Computed values

## m-HfO2, substitutional Na on the Hf site, charge -2, spin 1/2, about C1 symmetry, nucleus: Hf with 7 O at 2.03 to 2.31 Å, 2.04 Å from the atom with the most spin
r2SCAN on HSE06 geometries results
remark: this charge is never the stable one; the isotropic part lacks core polarization
A_iso(¹⁷⁷Hf): -22.2 MHz
dipolar ¹⁷⁷Hf hyperfine coupling constant T (A∥ = a_iso + 2T): 1.10 MHz